Calculated properties

an N dangling bond (backed by two Si) near the interface of nitrided SiO2 on Si(001), 1.9 Å into the amorphous SiO2 from interface 2, total charge -1, reaction: N-H → bare N + H in a nearby bond by HISS (remark: one path at one site in one model; not checked against measurements) → energy of the transition state relative to the neutral passivated site alone and an electron at the conduction edge of Si 3.83 eV